First-principles data

1. hexagonal ordered Mg0.75Cd0.25 in P6_3/mmc, No. 194, crystal structure from r2SCAN: GGA-PBEsol ρ₀λ product along a (constant mean free path approximation) 12.7 ×10⁻¹⁶ Ω m², resistivity–mean free path product for transport along c, constant-λ approximation 14.0 ×10⁻¹⁶ Ω m², resistivity scaling figure of merit ρλ (constant-λ approximation, from orientation-averaged σ) 13.1 ×10⁻¹⁶ Ω m²
2. bare TiN(100), MoO2Cl2 adsorbed on a full inhibitor layer of pivalic acid (bound by tBuCOOH → C5H9O2* + ½ H2; 3.9 per nm²), 1.78 nm² cell: transition-state theory on optB88-vdW//r²SCAN+rVV10 (remark: not checked against measurements; the adsorbed precursor is ionized, so this holds only at about one per cell; the reference layer relaxed to a lower form; with estimated vibrations) Arrhenius activation energy of molecular desorption at 400 °C 0.55 eV, base-10 logarithm of the rate constant for desorption of the intact molecule in s⁻¹ at 250 °C 11.1, base-10 logarithm of the rate constant for desorption of the intact molecule in s⁻¹ at 400 °C 12.3, base-10 logarithm of the rate constant for desorption of the intact molecule in s⁻¹ at 550 °C 13.0
3. the gas-phase dissociation Co(CO)(NO)(N2) → Co(NO)(N2) + CO: B2GP-PLYP-D3(BJ)//ωB97X-D3(BJ) (remark: not checked against measurements) bond strength (BDE, 0 K) 1.49 eV
4. isolated system of one neutral rubidium atom and one neutral molybdenum atom, best candidate found for the electronic ground state: scalar-relativistic r²SCAN excitation energy from the lowest to the next electron configuration found at 2 Å 0.31 eV, excitation energy from the lowest to the next electron configuration found at 2.2 Å 0.55 eV, excitation energy from the lowest to the next electron configuration found at 2.4 Å 0.71 eV, excitation energy from the lowest to the next electron configuration found at 2.6 Å 0.70 eV, excitation energy from the lowest to the next electron configuration found at 2.8 Å 0.61 eV, excitation energy from the lowest to the next electron configuration found at 3 Å 0.55 eV
5. an isolated pair of neutral Ar and Co atoms, lowest electronic state found, classical scattering by the repulsive part of the potential, by centre-of-mass energy: scalar-relativistic r²SCAN (remark: not checked against measurements) momentum-transfer cross section at 100 eV 3.04 Å², momentum-transfer cross section at 300 eV 1.79 Å², momentum-transfer cross section at 1000 eV 0.958 Å², momentum-transfer cross section at 3000 eV 0.456 Å²
6. hcp Ru(10-11) with a flat, clean surface, cut with its top layer 1.71 Å above the next, primitive surface cell: r2SCAN meta-GGA percentage change in the first interlayer spacing on relaxation -13.6 %
7. gas-phase reaction W(OMe)5 → WH(OMe)4 + HCHO: transition-state theory on ωB97M(2)//PBE0-D3(BJ) (remark: not checked against measurements; the saddle lies below the separated products; the functionals disagree widely) log10 of the high-pressure-limit unimolecular rate constant k∞ in s⁻¹ at 200 °C -9.3, log10 of the high-pressure-limit unimolecular rate constant k∞ in s⁻¹ at 300 °C -5.5, log10 of the high-pressure-limit unimolecular rate constant k∞ in s⁻¹ at 400 °C -2.7
8. atomic F adsorbed on Ge(100)-(2×1), with one Cl on each dimer atom, 0.78/nm² coverage: r²SCAN+rVV10 (remark: a bond of the surface opens) net Bader charge of the adsorbate -0.75 e, VL shift upon adsorption -0.02 eV, magnitude of the net Hirshfeld spin moment on the adsorbate 0.00 Bohr magnetons
9. INT2 for Si–O cleavage by HF in the SiO2 cluster model SiF3-OSi(OH)3 in aqueous solution, 3 further explicit waters, etchant at 1 mol/L, associative path; at this point: adduct: ωB97M-V/SMD//B3LYP-D4 Wiberg bond index (WBI) for the Si-O bond to the departing group 0.58, partial charge on the central Si from IAO population analysis 1.98 e, partial charge on the leaving oxygen from intrinsic atomic orbital analysis -1.04 e
10. Cl-terminated Si(001)-(2×1) under +1.5% biaxial strain, reaction GeH4(g) + Cl* → H* + GeH3Cl(g) (exchange with a surface group; the two bonds swap partners) at a surface Si atom, cell cross-section 2.44 nm² parallel to the surface: HSE06-D3(BJ)//r²SCAN+rVV10 (remark: not checked against measurements) activation energy with respect to the adsorbed reactant 1.54 eV, saddle-point energy relative to the separated reactants 1.35 eV, barrier for the back reaction of the adsorbed products 1.26 eV, overall reaction barrier, maximum energy rise from any state to a subsequent state, including product desorption 1.54 eV
11. clean W(110), reaction MoOCl4 → MoCl2* + O* + Cl* + Cl* (in which further bonds part too), cell footprint 1.13 nm²: rev-vdW-DF2//r²SCAN+rVV10 (remark: not checked against measurements) reaction energy from the separated reactants to the adsorbed products, with the surface annealed -7.86 eV
12. glassy InGaZnO4, O atom (neighbours Zn at 1.97 Å (which has 3 O), Ga at 1.98 Å (5 O), Ga at 2.02 Å (5 O), In at 2.07 Å (5 O); 2.6 Å from the defect) at an O vacancy (charge +1; the missing O was bonded to 3 In and 1 Zn; nearest metals Zn at 1.8 Å, In at 2.2 Å, In at 2.4 Å, In at 2.5 Å and Zn at 3.0 Å): r2SCAN meta-GGA (remark: a learned potential made the glass; this form is never the stable one in HSE06) s-like net spin within the atom's PAW radius 0.005 electrons, np↑ − np↓ within the atomic PAW sphere 0.039 electrons
13. gaseous Ti(NH2)2(NMe2), name: diamido(dimethylamido)titanium: r²SCAN-D4//ωB97X-D3(BJ) (remark: not checked against measurements) VIE 5.95 eV, ionization energy (adiabatic) 5.87 eV
14. β-Si3N4(0001) with 6.0 OH and 6.0 NH per nm², carrying the product of O-H* + MoOF4 → O-MoOF3* + HF, reaction MoOF3* + H2 → MoHOF2* + HF, 1.50 nm² cell, gas at 10 Pa: transition-state theory on r²SCAN+rVV10 (remark: not checked against measurements; the precursor's own reaction is doubtful; the slab has a lower form) log10 k_des (k_des in s⁻¹) for the gaseous product at 250 °C 9.6, log10 of the reaction probability per surface collision at 250 °C -18.1
15. CHCHCHCCHCO* + O* → CCHCHCCHCO* + OH* on Ir(111): RPBE//rev-vdW-DF2 transition-state energy relative to the separately adsorbed reactants 1.56 eV
16. amorphous mixed oxide of indium, gallium and zinc in the atomic proportions 2:3:1, O atom (bonded to 3 In; 3.62 Å from the defect) at interstitial H (charge -1; as H on metal; nearest metals In at 1.8 Å, Ga at 1.8 Å, Zn at 2.8 Å, Ga at 3.0 Å and In at 3.1 Å): r2SCAN meta-GGA (remark: not checked against measurements; a learned potential made the glass; usually not the lowest form at this charge; without the cell's charged background, about 0.2 eV higher per unit of positive charge; with the core hole its sign may differ) initial-state ΔBE(O 1s) vs. the O mean in the defect-free film -0.40 eV, initial-state contribution to the O 1s binding energy shift, referenced to the same atom with no defect present -0.01 eV